1. monoclinic indium gallium zinc oxide (InGaZnO₄) (P2/m), nearest-neighbor Sn_In–v_O pair, In and O sites in an ordered cation arrangement, the In site with 6 O neighbours (mean distance 2.19 Å), the O site with 3 In + 1 Zn (mean distance 2.12 Å), net moment of 1 μB in charge state +2 and 0 μB in charge state +1: r²SCAN (remark: one charge is never the lowest (negative U); the pair isn't bound at some charges; such energies were too low in their lab check) E_abs for electron photoemission to the conduction band from q = +1 (vertical) 1.70 eV, vertical optical emission energy, defect to valence band, charge +1 before capture 0.09 eV
2. Q³ α-cristobalite SiO₂(101) surface (4.9 SiOH nm⁻²), band of the Si-H stretch of SiH3 bonded to O (the lower in wavenumber of 2 such; one mode per cell) at the reacting site before the step O-SiH3* + H2O → O-SiH2(OH)* + H2 (earlier: SiH3(NiPr2) binds at O-H and loses NiPr2 as HNiPr2), in-plane cell area of 1.6 nm²: r2SCAN+rVV10 (remark: such values missed their lab check in r2SCAN+rVV10) harm. freq. 2197 cm⁻¹, Morse estimate of the anharmonic vibrational wave number 2119 cm⁻¹, harmonic frequency with H replaced by D 1574 cm⁻¹
3. amorphous HfO2 with 6.7 OH per nm², reaction O-H* + Hf(NMe2)4 → O-Hf(NMe2)3* + HNMe2 (Hf(NMe2)4 = tetrakis(dimethylamido)hafnium) at a full inhibitor layer of trimethoxy(propyl)silane (bound by Si(nPr)(OMe)3 + H* → SiC5H13O2* + CH4O; 2.5 per nm²), 1.19 nm² cell: HSE06-D3(BJ)//r2SCAN+rVV10 (remark: not checked against measurements; an unconfirmed saddle; one patch of a glass that a learned potential made) ΔE‡ relative to the separated reactants 2.03 eV, surface reaction barrier starting from the adsorbed state 2.73 eV, shift of the transition-state energy by the inhibitor, inhibited less uninhibited surface, each at its best site 4.09 eV
4. CH3CHC adsorbed on Ru(10-15): rev-vdW-DF2 nearest surface Ru distance from adsorbate C 2.04 Å, nearest surface Ru distance from adsorbate H 1.93 Å, longest C–C bond in the adsorbed species 1.51 Å, d_max(C-H) within the adsorbate 1.19 Å
5. amorphous oxide with a metal composition of In:Ga:Zn = 3:2:1, O atom (bonded to 2 In, 1 Ga and 1 Zn; 3.33 Å from the defect) at an O vacancy (charge +2; the missing O was bonded to 2 In and 1 Ga; nearest metals In at 2.2 Å, Ga at 2.3 Å, In at 2.6 Å, In at 3.0 Å and Ga at 3.4 Å): LAK on r2SCAN geometries (remark: such values missed their lab check; a learned potential made the glass) ¹⁷O C_Q 1.81 MHz